First-principles data

Calculations on CH3CH(CH3)OH* → CH3C(CH3)OH* + H* on Ru(0001) with 1.9 nm⁻² of preadsorbed 1,3-cyclohexadiene (1.59 nm² cell, chd: 1,3-cyclohexadiene) with RPBE//rev-vdW-DF2 (remark: any barrier to entering the layer is left out) yield a transition-state energy referenced to the vapour-phase reactant of 1.47 eV. With rev-vdW-DF2, we obtain for *MoO2Cl2 → *MoOCl2 + *O on CO*-precovered Mo(321), 7.2 CO* nm⁻² (1.11 nm² surface supercell) (remark: this method missed its lab check on clean surfaces' barriers; the layer rearranges into a higher form than its reference, and a lower one may exist) a transition-state energy referenced to the vapour-phase reactant of -3.96 eV and a change in apparent activation energy relative to the clean surface, both measured from the gas phase of 1.93 eV. Calculations on the reaction Rh(acac)(cod)* → Rh(CH3C(O)CHC(CH2)O)(cod)* + H* on Rh(111) precovered with 5.7 CO per nm² (1.57 nm² cell, acac: acetylacetonate, cod: 1,5-cyclooctadiene) with RPBE//rev-vdW-DF2 (remark: any barrier to entering the layer is left out) yield a transition-state energy referenced to the vapour-phase reactant of 1.84 eV.